Computed values

amorphous InGaO_x (In/Ga = 1/5), O atom (bonded to 3 Ga; 3.87 Å from the defect) at interstitial H (charge +1; as a hydroxyl; nearest metals In at 2.4 Å, Ga at 2.5 Å, In at 2.6 Å, Ga at 3.0 Å and Ga at 3.4 Å) / r2SCAN (remark: not checked against measurements; a learned potential made the glass; without the cell's charged background, about 0.2 eV higher per unit of positive charge; with the core hole its sign may differ) / initial-state O 1s binding-energy shift (relative to its element's mean in the defect-free film): 0.15 eV / initial-state O 1s binding-energy shift (relative to the same atom without the defect): -0.02 eV
SiH4 adsorbed on freestanding graphene, adsorbed as the whole molecule, 0.77 per square nanometre / RPBE-D3//r²SCAN+rVV10 (remark: not checked against measurements) / adsorption energy (negative if bound): -0.20 eV
bare amorphous Al2O3 surface, reaction Al* + Hacnac(g) → Al(acnac)* + H* (on O) (acnac = 4-iminopent-2-en-2-olate) at a top Al atom (originally bonded to 3 O), cell area 1.11 nm² / RPBE//r²SCAN+rVV10 (remark: not checked against measurements; one patch of a glass that a learned potential made) / reaction energy of the ligand's uptake: -1.37 eV
t-phase (P42/nmc) HfO2 with La and Ge dopants on 12.5% and 6.25% of the cation sites and compensating vacancies on 3.12% of the O sublattice, cell and ions relaxed to zero stress, single Hf26La4Ge2O62 SQS cell / LDA (remark: the same calculation in r2SCAN+rVV10 missed its lab check; the tetragonal cell is distorted, and is tetragonal only on average) / mean static permittivity (at fixed strain): 27.2 / lowest principal static permittivity (at fixed strain): 22.9 / middle principal static permittivity (at fixed strain): 26.9 / highest principal static permittivity (at fixed strain): 31.6
gaseous tris(dimethylamido)gallium (Ga(NMe2)3), Ga atom (bonded to 3 N), isolated molecule / RPBE ΔSCF on r²SCAN+rVV10 geometries (remark: its lab check passed, but lacked some of these elements) / core-level Ga 2p3/2 binding-energy shift (relative to Ga bonded to 3 C in gaseous GaMe3): -0.55 eV
SiH3SiH2* → SiH3* + SiH2* on the Si-terminated ZrSi2(021) surface (c < a < b) / rev-vdW-DF2 (remark: not checked against measurements) / reaction energy (each species adsorbed separately): -0.72 eV
NO adsorbed on CH3-terminated Si(111), with one CH3 on each top Si atom, adsorbed as the whole molecule, 0.87 per square nanometre / r²SCAN+rVV10 (remark: the gap nearly closes, so it's sensitive to the cell and method; at best metastable, as a reacted form is lower in r2SCAN+rVV10) / shortest nonbonded distance from adsorbate N to surface H: 2.57 Å / largest change in N-O bond length on adsorption: 0.002 Å
hydroxylated m-ZrO2(-111) surface (4.5 bridging OH/nm²), reaction O-H* + Hf(NO3)4 → O-Hf(NO3)3* + HNO3, 1.33 nm² slab cell, gas phase at 10 Pa / transition-state theory on HSE06-D3(BJ)//r²SCAN+rVV10 (remark: not checked against measurements) / Arrhenius activation energy of desorption of the gaseous product (250 °C): 0.81 eV / log10 of the rate constant of desorption of the gaseous product in s⁻¹ (250 °C): 10.6
SF6 on am-SiO2 with a surface OH concentration of 4.1×10¹⁴ cm⁻², adsorbed as the whole molecule, 0.69 per square nanometre / r²SCAN+rVV10 (remark: this method missed its lab check; one small patch, and a learned potential made the glass; the surface is metastable, as it has a lower form) / adsorption energy (negative if bound): -0.41 eV
H at an interstitial site in amorphous In-Ga oxide (In:Ga = 1:2 at. ratio), q = +1, O–H group with O–Ga = 1.98 Å, O–In = 2.16, 2.51 Å, H···O = 1.65 Å to the next O / r2SCAN (remark: a learned potential made the glass; this method's wavenumbers just missed their lab check) / harmonic O-H stretch wavenumber: 2982 cm-1 / O-H bond length: 1.002 Å / Bader charge of H: 0.62 e
clean Cu(111) surface, reaction Hf(NMe2)4 → C8H23HfN4* + H* (by C-H scission; Hf(NMe2)4 = tetrakis(dimethylamido)hafnium) at a full inhibitor layer of pyridine (bound by pyridine → C5H4N* + ½ H2; 4.7 per nm²), less one molecule per cell,, 1.48 nm² slab cell, gas phase at 10 Pa / transition-state theory on optB88-vdW//r²SCAN+rVV10 (remark: not checked against measurements; a product has no bond to the surface, and might desorb; from a constrained structure, not a true saddle; with estimated vibrations) / log10 of the reverse rate constant in s⁻¹ (250 °C): 11.7
tetragonal (P42/nmc) Hf0.5Zr0.5O2 with Sr on 3.12% of the cation sites and compensating vacancies on 1.56% of the O sites, clamped to the polar phase's (111) plane at -3% biaxial strain, in its own lowest orientation, one quasi-random Zr16Hf15SrO63 cell / PBEsol (remark: the same calculation in r2SCAN+rVV10 missed its lab check; the tetragonal cell is distorted, and is tetragonal only on average) / mean static permittivity (at fixed strain): 23.5 / static permittivity normal to the film (at fixed strain, with its fourfold axis at about 55° to the film's normal): 21.3 / lowest principal static permittivity (at fixed strain): 18.3 / middle principal static permittivity (at fixed strain): 24.5 / highest principal static permittivity (at fixed strain): 27.5
pseudomorphic cobalt on iridium (110) / PBEsol (remark: the same calculation in r2SCAN+rVV10 missed its lab check on wetting; two layers have merged into one denser, buckled layer) / energy per atom to add monolayer 3 from the unstrained bulk metal: -0.14 eV
Si–O bond scission in Si(OH)2F-OSiH3, a molecular model of SiO2, via acidic hydrolysis with H3O⁺ in water, with 3 extra explicit water molecules and 1 M etchant, via an associative route / ωB97M-V/SMD//B3LYP-D4 (remark: this method missed its lab check; probably too high, as the hydronium must stay beside the bond) / electronic energy of the reactant complex relative to the separated reactants: -42.1 kJ/mol / electronic energy of the first transition state relative to the separated reactants (Si-O forms): -16.0 kJ/mol / electronic energy of the first intermediate relative to the separated reactants (adduct): -20.6 kJ/mol / electronic energy of the second transition state relative to the separated reactants (2 H transfers): 11.6 kJ/mol / electronic energy of the second intermediate relative to the separated reactants (adduct): -2.7 kJ/mol / electronic energy of the third transition state relative to the separated reactants (Si-O breaks): 0.3 kJ/mol
gaseous RuF3(NH2), name: amidotrifluororuthenium / CCSD(T)//ωB97X-D3(BJ) (remark: not checked against measurements; a ground state's spin is unsure) / vertical ionization energy: 10.41 eV / adiabatic ionization energy: 9.63 eV / vertical electron affinity: 3.40 eV / adiabatic electron affinity: 3.56 eV
the reaction SiHI* → SiI* + H* on Si-terminated C54-TiSi2(111) / rev-vdW-DF2 (remark: this method missed its lab check) / activation barrier from the adsorbed reactant: 0.51 eV
amorphous In-Ga-Zn oxide (In:Ga:Zn = 1:1:4), Zn atom (bonded to 5 O; to 4 O without the defect; 2.05 Å from the defect) at an O vacancy holding one H (charge -1; as H on metal; the missing O was bonded to 1 Ga and 3 Zn; nearest metals Ga at 1.7 Å, Zn at 2.0 Å, Zn at 2.5 Å, Zn at 2.6 Å and Zn at 3.3 Å) / r2SCAN (remark: such values missed their lab check; a learned potential made the glass; it may ionize in a larger cell; metals trap two of the electrons, and in HSE06 such forms are almost never as stable as charge +1; includes a lasting rearrangement of the glass) / quadrupole coupling C_Q of ⁶⁷Zn: 16.6 MHz / field-gradient asymmetry η: 0.67
amorphous InGaZnO_x (In/Ga/Zn molar ratio 2/1/2), O atom (bonded to 3 In and 1 Ga at 1.89 to 2.28 Å), defect-free, melt-quenched sample 3 / r²SCAN with semicore states (remark: such values missed their lab check; a learned potential made the glass) / quadrupole coupling C_Q of ¹⁷O: 2.11 MHz
the gas-phase protolysis WH2Cp2 + CH3OH → WH2(CH3O)Cp + CpH / ωB97M-V//ωB97X-D3(BJ) (remark: this method missed its lab check on transition metals' reaction enthalpies) / reaction enthalpy at 298 K: 125.2 kJ/mol / Gibbs energy of reaction at 100 °C and 1 bar: 110.9 kJ/mol / Gibbs energy of reaction at 200 °C and 1 bar: 107.6 kJ/mol / Gibbs energy of reaction at 300 °C and 1 bar: 104.5 kJ/mol / Gibbs energy of reaction at 400 °C and 1 bar: 101.5 kJ/mol
otherwise H-passivated (110) surface of Ge, band of the Ge-H stretch of GeH bonded to three Ge (one mode per cell) at the reacting site before the step AsH3(g) → AsH2* + H* (at two bonded surface atoms (bare Ge and bare Ge)), simulation cell of 1.4 nm² / rev-vdW-DF2 / harmonic wavenumber: 1924 cm-1
InGaZnO4 (R3m) with F on 1.56% of the O sites (7.7×10²⁰ cm⁻³), crystal with Ga and Zn in separate layers, periodic array of neutral dopants, site beside 1 Ga and 3 Zn, at the undoped r2SCAN lattice, site symmetry 3m, no spin-orbit coupling / r2SCAN (remark: the same calculation in HSE06 missed its lab check; another form is close in energy, and other methods may prefer it) / optical effective mass along c (undoped host with as many electrons in rigid bands): 0.395 m_e / optical effective mass perpendicular to c (undoped host with as many electrons in rigid bands): 0.389 m_e
h-boron nitride, N-site C, at the measured lattice, charge 0, spin 1/2, about D3h symmetry / PBEsol on HSE06 geometries / net spin on all the B atoms: 0.17 electrons / net spin on all the C atoms: 0.52 electrons / net spin on all the N atoms: 0.31 electrons
amorphous GaZnO_x (Ga/Zn = 1/5), Zn atom (with a share of the trapped electrons; neighbours O at 1.92 and 2.00 Å; nearest metal Ga at 2.34 Å; 4.21 Å from the defect) at an O vacancy holding one H (charge -1; as H on metal; the missing O was bonded to 2 Ga and 1 Zn; nearest metals Ga at 1.7 Å, Zn at 1.8 Å, Ga at 2.5 Å, Zn at 3.1 Å and Zn at 3.3 Å) / LAK on r²SCAN geometries (remark: such values missed their lab check; a learned potential made the glass; metals trap two of the electrons, and in HSE06 such forms are almost never as stable as charge +1) / quadrupole coupling C_Q of ⁶⁷Zn: 47.4 MHz / field-gradient asymmetry η: 0.32
excess Mg atom dissolved in fluorosilicate glass (SiOF) at 7% F, q = +2, mean over supercells / HSE06 on r²SCAN geometries (remark: not checked against measurements; the glass is a bond-switching model) / barrier to migrate 10 Å from its lowest site: 1.25 eV